Simulation summary

Crystal; Case; Method; Remark; C_Q (e²qQ/h) of ²H [MHz]; EFG asymmetry parameter η
amorphous In-Zn-O with In:Zn = 1:2; "H atom (of a hydroxyl; nearest O at 0.966 and 2.50 Å; its O has Zn at 2.05 Å (which has 5 O), In at 2.17 Å (6 O), Zn at 2.38 Å (5 O)) at interstitial H (charge -1; as a hydroxyl; nearest metals Zn at 2.5 Å, In at 2.8 Å, Zn at 2.9 Å, Zn at 3.1 Å and In at 3.1 Å)"; HSE06 on r²SCAN geometries; "such values missed their lab check, which had only other elements; a learned potential made the glass; it may ionize in a larger cell; metals trap two of the electrons, and in HSE06 such forms are almost never as stable as charge +1"; 0.304; 0.02
amorphous Ga-Zn oxide (Ga:Zn = 1:1); "H atom (neighbours Zn at 1.57 Å (which has 3 O), Zn at 1.73 Å (4 O); nearest O at 2.55 and 2.67 Å) at an O vacancy holding one H (charge -1; as H on metal; the missing O was bonded to 1 Ga and 2 Zn; nearest metals Zn at 1.5 Å, Zn at 2.1 Å, Ga at 2.7 Å, Ga at 2.9 Å and Ga at 3.4 Å)"; HSE06 on r²SCAN geometries; "such values missed their lab check, which had only other elements; a learned potential made the glass; metals trap two of the electrons"; 0.084; 0.28
amorphous In-Zn-O with In:Zn = 2:1; "H atom (of a hydroxyl; nearest O at 0.986 and 1.83 Å; its O has In at 2.21 Å (which has 6 O), In at 2.23 Å (5 O)) at an O vacancy holding two H (charge +2; as one H on metal and a hydroxyl; the missing O was bonded to 4 In; nearest metals In at 1.9 Å, In at 2.0 Å, In at 2.4 Å, In at 2.6 Å and In at 3.3 Å)"; HSE06 on r²SCAN geometries; "such values missed their lab check, which had only other elements; a learned potential made the glass; includes a lasting rearrangement of the glass"; 0.232; 0.09
amorphous In-Ga-O with In:Ga = 1:1; "H atom (neighbours In at 1.84 Å (which has 5 O), In at 1.99 Å (5 O); nearest O at 2.46 and 2.52 Å) at an O vacancy holding one H (charge -1; as H on metal; the missing O was bonded to 1 In and 2 Ga; nearest metals Ga at 1.6 Å, Ga at 1.6 Å, In at 2.3 Å, In at 3.4 Å and Ga at 3.6 Å)"; r²SCAN; "such values missed their lab check, which had only other elements; a learned potential made the glass; metals trap two of the electrons, and in HSE06 such forms are almost never as stable as charge +1"; 0.042; 0.51
amorphous In-Ga-O with In:Ga = 2:1; "H atom (neighbours In at 1.88 Å (which has 4 O), In at 2.21 Å (5 O); nearest O at 2.50 and 2.65 Å) at an O vacancy holding two H (charge 0; as two H on metals; the missing O was bonded to 4 In; nearest metals In at 2.2 Å, In at 2.2 Å, In at 2.3 Å, In at 2.4 Å and Ga at 3.7 Å)"; HSE06 on r²SCAN geometries; "such values missed their lab check, which had only other elements; a learned potential made the glass"; 0.036; 0.44
amorphous In-Ga-Zn oxide (In:Ga:Zn = 2:1:3); "H atom (neighbours Ga at 1.57 Å (which has 3 O), Zn at 1.99 Å (4 O); nearest O at 2.41 and 2.82 Å) at an O vacancy holding one H (charge +1; as H on metal; the missing O was bonded to 1 Ga and 2 Zn; nearest metals Ga at 1.8 Å, Zn at 1.9 Å, Zn at 2.1 Å, Zn at 2.9 Å and Ga at 3.3 Å)"; HSE06 on r²SCAN geometries; "such values missed their lab check, which had only other elements; a learned potential made the glass"; 0.088; 0.10
amorphous In-Zn-O with In:Zn = 1:1; "H atom (neighbours Zn at 1.67 Å (which has 3 O), In at 1.93 Å (5 O); nearest O at 2.71 and 2.79 Å) at an O vacancy holding two H (charge 0; as two H on metals; the missing O was bonded to 3 In; nearest metals In at 1.9 Å, In at 2.3 Å, In at 2.4 Å, Zn at 3.2 Å and Zn at 3.3 Å)"; HSE06 on r²SCAN geometries; "such values missed their lab check, which had only other elements; a learned potential made the glass; includes a lasting rearrangement of the glass"; 0.065; 0.29
amorphous Ga-Zn-O with Ga:Zn = 2:1; "H atom (neighbours Ga at 1.69 Å (which has 3 O), Ga at 1.81 Å (4 O); nearest O at 2.74 and 2.77 Å) at an O vacancy holding one H (charge +1; as H on metal; the missing O was bonded to 3 Ga; nearest metals Ga at 1.8 Å, Ga at 1.9 Å, Ga at 2.8 Å, Ga at 3.5 Å and Ga at 3.7 Å)"; r²SCAN; "such values missed their lab check, which had only other elements; a learned potential made the glass; includes a lasting rearrangement of the glass"; 0.087; 0.02
a-Ga₂O₃; "H atom (neighbours Ga at 1.54 Å (which has 3 O), Ga at 2.15 Å (5 O); nearest O at 2.35 and 2.38 Å) at interstitial H (charge -1; as H on metal; nearest metals Ga at 1.5 Å, Ga at 2.2 Å, Ga at 2.7 Å, Ga at 2.8 Å and Ga at 2.9 Å)"; r²SCAN; "such values missed their lab check, which had only other elements; a learned potential made the glass; usually not the lowest form at this charge"; 0.085; 0.11
amorphous 2:1:2 indium-gallium-zinc oxide; "H atom (neighbours Ga at 1.52 Å (which has 3 O), In at 2.15 Å (5 O); nearest O at 2.23 and 2.49 Å) at an O vacancy with one H 3.5 Å away (charge -1; as H on metal; the missing O was bonded to 1 In, 1 Ga and 1 Zn; the metals nearest to the vacant site are Zn at 1.7 Å, In at 1.9 Å, In at 2.4 Å, Zn at 3.3 Å and In at 3.4 Å)"; LAK on r²SCAN geometries; "such values missed their lab check, which had only other elements; a learned potential made the glass; it may ionize in a larger cell; metals trap two of the electrons, and in HSE06 such forms are almost never as stable as charge +1"; 0.105; 0.13
amorphous In-Ga-O with In:Ga = 1:5; "H atom (neighbours Ga at 1.65 Å (which has 4 O), Ga at 1.80 Å (4 O); nearest O at 2.33 and 2.37 Å; H at 2.00 Å) at an O vacancy with two H 4.0 and 5.8 Å away (charge +2; as one H on metal and a hydroxyl; the missing O was bonded to 3 Ga; the metals nearest to the vacant site are Ga at 2.1 Å, Ga at 2.2 Å, Ga at 2.6 Å, Ga at 2.8 Å and Ga at 3.0 Å)"; LAK on r²SCAN geometries; "such values missed their lab check, which had only other elements; a learned potential made the glass; includes a lasting rearrangement of the glass"; 0.057; 0.73
amorphous 1:4:1 indium-gallium-zinc oxide; "H atom (of a hydroxyl; nearest O at 0.968 and 2.37 Å; its O has Zn at 1.92 Å (which has 3 O), Zn at 2.06 Å (4 O), Ga at 2.22 Å (6 O)) at an O vacancy holding two H (charge +2; as one H on metal and a hydroxyl; the missing O was bonded to 1 In, 1 Ga and 2 Zn; nearest metals Zn at 1.9 Å, Zn at 2.0 Å, Ga at 2.2 Å, In at 2.4 Å and Ga at 3.5 Å)"; r²SCAN; "such values missed their lab check, which had only other elements; a learned potential made the glass; the structure isn't a minimum in HSE06"; 0.289; 0.03
amorphous Ga-Zn-O with Ga:Zn = 5:1; "H atom (neighbours Ga at 1.55 Å (which has 3 O), Zn at 2.23 Å (4 O); nearest O at 2.51 and 2.66 Å) at interstitial H (charge -1; as H on metal; nearest metals Ga at 1.6 Å, Zn at 2.2 Å, Zn at 2.8 Å, Ga at 2.9 Å and Ga at 3.0 Å)"; HSE06 on r²SCAN geometries; "such values missed their lab check, which had only other elements; a learned potential made the glass; usually not the lowest form at this charge"; 0.082; 0.03
amorphous 4:1:1 indium-gallium-zinc oxide; "H atom (neighbours In at 1.78 Å (which has 5 O); nearest O at 2.56 and 2.62 Å; H at 1.62 Å) at two interstitial H from a split H2 (charge 0; as one H on metal and a hydroxyl; the metals nearest to either H are In at 1.8 Å, In at 2.6 Å, In at 2.6 Å, In at 2.6 Å and In at 2.7 Å)"; LAK on r²SCAN geometries; "such values missed their lab check, which had only other elements; a learned potential made the glass"; 0.051; 0.19
melt-quenched amorphous InGaZnO₄ (quench rate 3 K/ps); "H atom (neighbours In at 1.78 Å (which has 5 O), In at 2.03 Å (4 O); nearest O at 2.54 and 2.55 Å) at an O vacancy with one H 3.6 Å away (charge -1; as H on metal; the missing O was bonded to 2 In and 1 Zn; the metals nearest to the vacant site are Zn at 1.4 Å, Ga at 1.5 Å, In at 2.4 Å, Zn at 2.9 Å and Zn at 3.5 Å)"; LAK on r²SCAN geometries; "such values missed their lab check, which had only other elements; a learned potential made the glass; metals trap two of the electrons, and in HSE06 such forms are almost never as stable as charge +1"; 0.054; 0.49
amorphous In-Ga-Zn oxide (In:Ga:Zn = 1:1:4); "H atom (neighbours Zn at 1.75 Å (which has 3 O), Zn at 1.76 Å (3 O), Zn at 2.00 Å (2 O); nearest O at 2.79 and 2.86 Å) at an O vacancy holding one H (charge -1; as H on metal; the missing O was bonded to 1 In and 3 Zn; nearest metals Zn at 1.7 Å, Zn at 1.9 Å, Zn at 2.0 Å, In at 2.4 Å and Zn at 3.6 Å)"; HSE06 on r²SCAN geometries; "such values missed their lab check, which had only other elements; a learned potential made the glass; it may ionize in a larger cell; metals trap two of the electrons, and in HSE06 such forms are almost never as stable as charge +1; includes a lasting rearrangement of the glass"; -0.034; 0.74
amorphous In-Ga-Zn oxide (In:Ga:Zn = 10:1:1); "H atom (of a hydroxyl; nearest O at 0.977 and 1.91 Å; its O has In at 2.23 Å (which has 6 O), In at 2.26 Å (6 O), In at 2.48 Å (6 O)) at interstitial H (charge -1; as a hydroxyl; nearest metals In at 2.4 Å, In at 2.7 Å, In at 2.8 Å, Ga at 2.9 Å and In at 3.4 Å)"; r²SCAN; "such values missed their lab check, which had only other elements; a learned potential made the glass; the structure isn't a minimum in HSE06; it may ionize in a larger cell; metals trap two of the electrons, and in HSE06 such forms are almost never as stable as charge +1; includes a lasting rearrangement of the glass"; 0.261; 0.03
amorphous 2:3:1 indium-gallium-zinc oxide; "H atom (neighbours In at 1.72 Å (which has 3 O), Ga at 2.01 Å (3 O); nearest O at 2.48 and 2.67 Å) at an O vacancy holding two H (charge 0; as two H on metals; the missing O was bonded to 2 In and 1 Ga; nearest metals Ga at 1.8 Å, In at 2.1 Å, In at 2.5 Å, Ga at 3.0 Å and Zn at 3.0 Å)"; LAK on r²SCAN geometries; "such values missed their lab check, which had only other elements; a learned potential made the glass"; 0.081; 0.10
amorphous In-Ga-O with In:Ga = 3:1; "H atom (neighbours In at 1.72 Å (which has 5 O); nearest O at 2.52 and 2.56 Å) at an O vacancy holding one H (charge -1; as H on metal; the missing O was bonded to 3 In and 1 Ga; nearest metals Ga at 1.7 Å, In at 1.9 Å, In at 2.4 Å, In at 2.5 Å and In at 3.6 Å)"; r²SCAN; "such values missed their lab check, which had only other elements; a learned potential made the glass; it may ionize in a larger cell; metals trap two of the electrons, and in HSE06 such forms are almost never as stable as charge +1"; 0.064; 0.04
amorphous In-Zn-O with In:Zn = 5:1; "H atom (of a hydroxyl; nearest O at 0.982 and 1.69 Å; its O has In at 2.11 Å (which has 6 O), In at 2.25 Å (5 O), In at 2.26 Å (6 O)) at interstitial H (charge -1; as a hydroxyl; nearest metals Zn at 2.2 Å, In at 2.3 Å, In at 2.6 Å, In at 2.8 Å and In at 3.4 Å)"; HSE06 on r²SCAN geometries; "such values missed their lab check, which had only other elements; a learned potential made the glass; it may ionize in a larger cell; metals trap two of the electrons, and in HSE06 such forms are almost never as stable as charge +1"; 0.238; 0.04